DFT results

Na3O4F (space group I4/mmm, #139) was studied in r2SCAN, where its formation energy per atom equals -1.25 eV per atom.

Within rSCAN, Ca2ScO3 (space group Immm) is found to have an atomic volume of 12.7 Å³ per atom.

Within PET-OMat-S (machine-learned potential), PdTiGe (space group F-43m, #216) ((110) biaxial strain, ε = +0.75%) (remark: without LO-TO splitting) is found to have an ω_max(Γ) of 242 cm^-1.

Within PBE0, CdMgGe2As4 (space group I-4, #82) (+1% [100] uniaxial strain) (remark: without LO-TO splitting) is found to have an ω_max(Γ) of 294 cm^-1.

Eu3MgSe2Te2 (space group R3m) was studied in PET-OMat-S (machine-learned potential), where its formation energy per atom equals -1.63 eV per atom.

Within PBEsol, ZnBeSeTe (space group R3m, #160) (+4.5% [1-100] uniaxial strain) (remark: without LO-TO splitting) is found to have an ω_max(Γ) of 514 cm^-1.

Within SevenNet-0 (machine-learned potential), ordered Sn0.25Si0.375Ge0.375 (space group Pm, #6) (+1% [001] uniaxial strain) is found to have a lowest optical phonon frequency at Γ (imaginary shown as negative) of 51.66 cm^-1.

AuHgBa2As2 (space group P-6m2, #187) was studied in SevenNet-0 (machine-learned potential), where its elastic tensor component C44 equals 10.51 GPa, its polycrystalline Poisson's ratio ν (Hill average) equals 0.369, its longitudinal wave speed cL in a polycrystal equals 2.763 km/s, its speed of sound (shear waves, polycrystal) equals 1.257 km/s and its θD from the mean sound velocity equals 135.9 K.

Within PET-OMAD-S (machine-learned potential), AlGaCu2Se4 (space group I-4, #82) is found to have a lowest optical phonon frequency at Γ (imaginary shown as negative) of 58.98 cm^-1.

IrC (space group P63/mmc, #194) was studied in r2SCAN, where its lowest optical phonon frequency at Γ (imaginary shown as negative) equals -943.3 cm^-1.

Within rVV10, CdSbCl (space group P21/m, #11) is found to have a bulk modulus B0 of 20 GPa.

SnNbZr (space group I4/mmm, #139) ((110) biaxial strain, ε = +3%) was studied in r2SCAN+D3(BJ)-ATM, where its computed E_gap equals 0.00 eV.

zinc-blende Si0.5Ge0.5 (under +2.4% shear between [001] and [110]) was studied in rSCAN, where its computed min. direct gap equals 1.928 eV.

GaInLu (space group P-6m2, #187) was studied in HSE06, where its density of states N(E) averaged over approximately EF ± 0.2 eV equals 0.344 states/eV per atom, its average electron speed at the Fermi level equals 6.798 10⁵ m/s, its GH equals 31.08 GPa, its VRH Young's modulus equals 80.97 GPa, its polycrystalline Poisson's ratio ν (Hill average) equals 0.302 and its longitudinal wave speed cL in a polycrystal equals 3.477 km/s.

TiZrBa2N4 (space group P4mm, #99) ((001) biaxial strain, ε = +1.2%) was studied in LDA, where its atomic volume equals 16.4 Å³ per atom.

Within rSCAN, AlZnHgSc (space group F-43m, #216) is found to have a formation energy per atom of -0.23 eV per atom.

Within MACE-MPA-0 (machine-learned potential), Ti4PAsBiSb (space group P2/m, #10) (remark: without LO-TO splitting) is found to have an ω_max(Γ) of 393 cm^-1.

Within HSE06, ZnPtGe4N4 (space group P42/mcm, #132) is found to have a computed E_gap of 2.61 eV.

ordered In0.5Sc0.5N (space group I-42d, #122) was studied in PET-MAD-S 1.6+D3(BJ) (machine-learned potential), where its formation energy per atom equals -1.03 eV per atom.

Within r2SCAN+D3(BJ), AsBi3P2 (space group Cm, #8) (remark: doubtful) is found to have a reciprocal of the direction-averaged inverse hole effective mass of 0.348 m_e.

Pb3HgS2Te2 (space group Cm, #8) was studied in HSE06, where its computed E_gap equals 0.60 eV.

Within PET-OMAD-S (machine-learned potential), Al2Zn3 (space group I4/mmm, #139) is found to have an atomic volume of 15.0 Å³ per atom.

Within PBEsol, Cu2B2STe2Se (space group C2, #5) is found to have a bulk modulus B0 of 90 GPa.

Within r2SCAN, VGe2 (space group P6222, #180) is found to have a lowest optical phonon frequency at Γ (imaginary shown as negative) of 111.0 cm^-1.